Calculated properties

germanium monosulfide, atomically thin sheet, +1.2% biaxial strain in its plane / DFT (LDA) / ionization energy 5.5 eV
PtSnS2Se2, atomically thin sheet / HSE03 / ionization energy 6.5 eV
gallium telluride, atomically thin sheet, +1.6% biaxial strain in its plane / DFT (LDA) / ionization energy 5.4 eV
PdSeO3, sheet / DFT-PBEsol / ionization energy 5.3 eV
GaInSSe, atomically thin sheet, -1.5% biaxial strain in its plane / DFT-PBE / ionization energy 5.8 eV
GeBi2Te4, atomically thin sheet, -0.5% biaxial strain in its plane / DFT-HSE06 (remark: doubtful) / ionization energy 4.7 eV
Pb2SSe, atomically thin sheet / DFT-HSE06 (remark: doubtful) / ionization energy 4.8 eV
GaInSe2, atomically thin sheet, +1.2% biaxial strain in its plane / DFT-PBEsol (remark: doubtful) / ionization energy 6.0 eV
MoWSe4, atomically thin sheet / DFT-r2SCAN / ionization energy 5.2 eV
SnSeS, atomically thin sheet, +3% biaxial strain in its plane / r2SCAN+D3(BJ)-ATM / ionization energy 6.7 eV
WSeTe, atomically thin sheet / DFT-HSE06 (remark: doubtful) / ionization energy 5.7 eV
gallium(II) sulfide, atomically thin sheet, +3% biaxial strain in its plane / DFT-PBE / ionization energy 6.1 eV
Ge2PBr, sheet, +1.2% uniaxial strain along a shortest lattice vector / DFT-PBE / ionization energy 5.5 eV
In6TeSe3S2, atomically thin sheet / DFT-PBE (remark: doubtful) / ionization energy 6.1 eV
tin selenide, atomically thin sheet, +2% biaxial strain in its plane / DFT-PBE (remark: doubtful: the k-points may have missed a band edge, or a crossing of bands) / ionization energy 4.4 eV
Sn2SeTe, atomically thin sheet, +1% biaxial strain in its plane / DFT-PBE (remark: doubtful: the k-points may have missed a band edge, or a crossing of bands) / ionization energy 4.3 eV
LaTe2I2, atomically thin sheet / DFT-r2SCAN / ionization energy 6.0 eV
HfZrN2Br2, sheet, +3% uniaxial strain in its plane, at right angles to a shortest lattice vector / DFT (LDA) / ionization energy 6.4 eV
Bi5SbTe9, atomically thin sheet, -1% biaxial strain in its plane / HSEsol / ionization energy 5.5 eV
SnGeBi4Te8, sheet, -1% uniaxial strain in its plane, at right angles to a shortest lattice vector / DFT-PBEsol (remark: doubtful: the k-points may have missed a band edge, or a crossing of bands) / ionization energy 5.1 eV
Ge2S3Se, atomically thin sheet, on the lattice of Sn2S3Se / DFT-PBEsol (remark: doubtful) / ionization energy 6.4 eV
Sb2SeTe2, atomically thin sheet, +3% uniaxial strain along a shortest lattice vector, other dimensions held / HSE06@PBE / ionization energy 5.3 eV
SnGeSeTe, sheet, +1.6% uniaxial strain along a shortest lattice vector / rev-vdW-DF2 (remark: doubtful) / ionization energy 4.1 eV
Ge2NCl, sheet, -1% biaxial strain in its plane / HSE06@PBE / ionization energy 5.0 eV
gallium selenide, atomically thin sheet / RPBE / ionization energy 5.7 eV
NiIBr, atomically thin sheet, +1% biaxial strain in its plane / DFT-PBE (remark: doubtful) / ionization energy 5.1 eV
indium monotelluride, atomically thin sheet / PBE+D4 / ionization energy 5.5 eV
chromium germanium telluride, atomically thin sheet, on the lattice of CrSiTe3 / HSE03 / ionization energy 5.0 eV
lithium bromide, atomically thin sheet / LAK / ionization energy 7.8 eV
molybdenum diselenide, atomically thin sheet, on the lattice of MoS2 / SCAN / ionization energy 5.4 eV
TlGaS2, sheet, -1% biaxial strain in its plane / DFT-PBEsol (remark: doubtful) / ionization energy 6.4 eV
germanium carbide, atomically thin sheet, +0.8% uniaxial strain along a shortest lattice vector / PBE+D3 / ionization energy 4.5 eV